Q: What does DFT-PBEsol give for Sn/W(211) (single adatom) (remark: the same calculation in r2SCAN+rVV10 missed its lab check on barriers)?
A: The surface migration energy by the hopping mechanism, easiest direction is 0.352 eV and the second-lowest directional hopping barrier for surface diffusion is 1.574 eV.

Q: What does r2SCAN+rVV10 give for a single Ge adatom on Pd(111) (remark: this method missed its lab check on barriers; the slab's magnetism may be an artefact)?
A: The surface migration energy by the hopping mechanism, easiest direction is 0.223 eV.

Task: estimate the DFT-PBEsol result for Pd on C(111) diamond fully capped with H (one per top C atom), single-adatom limit (remark: the same calculation in r2SCAN+rVV10 missed its lab check on barriers).
Answer: surface migration energy by the hopping mechanism, easiest direction 0.063 eV

Task: estimate the DFT-PBEsol result for F/Au(111) (single adatom) (remark: the same calculation in r2SCAN+rVV10 missed its lab check on barriers).
Answer: surface migration energy by the hopping mechanism, easiest direction 0.078 eV

Q: What does DFT-PBEsol give for a lone Ag atom adsorbed on Cu(111) with both in-plane lattice constants expanded by 3% (remark: not checked against measurements)?
A: The surface migration energy by the hopping mechanism, easiest direction is 0.053 eV.

Q: What does DFT-PBEsol give for a single W adatom on Rh(111) covered by one pseudomorphic Cu layer (remark: not checked against measurements; the adatom is metastable, as it's lower once it enters or rearranges the surface; it may sink or react before it hops; it's partly embedded in the top layer; the added element's arrangement is assumed)?
A: The surface migration energy by the hopping mechanism, easiest direction is 1.824 eV and the exchange-mechanism migration barrier of the adatom at the surface is 0.065 eV.

Task: estimate the rev-vdW-DF2 result for a single Ag adatom on bare monoclinic HfO2(-111) (remark: the same calculation in r2SCAN+rVV10 missed its lab check on barriers).
Answer: surface migration energy by the hopping mechanism, easiest direction 0.255 eV and second-lowest directional hopping barrier for surface diffusion 0.269 eV

Task: estimate the r2SCAN+rVV10 result for a single Co atom adsorbed on a pseudomorphic Re bilayer on Ru(0001) (remark: not checked against measurements; the added element's arrangement is assumed).
Answer: surface migration energy by the hopping mechanism, easiest direction 0.161 eV

Task: estimate the RPBE result for a lone Ti atom adsorbed on Ag(111) with both in-plane lattice constants expanded by 1.5% (remark: not checked against measurements).
Answer: surface migration energy by the hopping mechanism, easiest direction 0.016 eV

Q: What does DFT-PBEsol give for a single Au adatom on monolayer 1T-PtS2 (remark: the same calculation in r2SCAN+rVV10 missed its lab check on barriers)?
A: The surface migration energy by the hopping mechanism, easiest direction is 0.250 eV.